| Formula | Space group | System | Functional | Remark | Result |
|---|---|---|---|---|---|
| LaScO3 | P-6m2 | - | mBEEF | - | hole mass (harmonic mean over directions) 1.625 m_e |
| SrSnO2 | Pmmn | - | DFT-PBEsol | doubtful | static dielectric constant 9.5 |
| LiNbO3-type ZnSnO3 | R3c | Na substituting for Sn, 12.5% Na | SCAN+rVV10 | - | net spin moment of the cell 3 μB; largest spin moment on one atom 0.214 μB |
| CaMgAg2Au3 | C2 | - | rVV10 | doubtful: it includes the strain energy of another functional's geometry | formation energy -0.47 eV per atom |
| WPt2Ni (100) | I4/mmm | 7.6 Å film | DFT (LDA) | doubtful: it includes the strain energy of another functional's geometry | surface energy 3.23 J/m² |
| Ca2Zn3InGa4 | C222 | hafnium at the calcium position, 1 in 6 | DFT-PBEsol | - | substitution energy 1.59 eV |
| Ba4Au2O | I4/mmm | - | DFT-r2SCAN | - | density of states within about 0.4 eV of the Fermi level 0.809 states/eV per atom |
| KNaLi2S2 | P4mm | neutral S vacancy (site 2 of 2), 24-atom cell | HISS | - | calculated widest gap near the Fermi level 2.730 eV; calculated gap between filled and empty levels 1.049 eV |
| NiCu3 | C2/m | neutral O interstitial, 32-atom cell, Ni-rich | r2SCAN+rVV10 | - | formation energy 0.15 eV |
| PbPdO2 | Imma | neutral antisite lead on the palladium sublattice, 32-atom cell | MS-PBEl | doubtful: the average over energy may be far from the value at the Fermi level itself, and can even change the other way | density of states within about 0.4 eV of the Fermi level 0.068 states/eV per atom |
| BiTlF6 | R-3 | tin at the bismuth position, 1 in 4 | PET-OMat-S+D3(BJ) (machine-learned potential) | - | substitution energy -0.72 eV |
| AuCu5 (10-10) | P-62m | 3.9 Å film | DFT-r2SCAN | - | surface energy 1.61 J/m² |
| Ca2Zn4Ga3Si | P-4m2 | neutral Zn vacancy (site 3 of 3), 30-atom cell | DFT-r2SCAN | - | mean outward shift of the defect site's first shell of neighbours -0.460 Å; largest shift of a host atom 2.360 Å |
| TiPt4S3Se7 | P3m1 | neutral antisite selenium on the platinum sublattice (site 1 of 4), 45-atom cell | r2SCAN+D3(BJ) | - | mean outward shift of the defect site's first shell of neighbours 0.120 Å; largest shift of a host atom 0.164 Å |
| YTaN2 | Pnma | Bi substituting for Y, 1 in 8 | r2SCAN+D3(BJ) | - | substitution energy 6.81 eV |
| Hf3S4Te2 | C2/m | two-dimensional crystal, 1 layer | rev-vdW-DF2 | - | electron affinity 5.07 eV |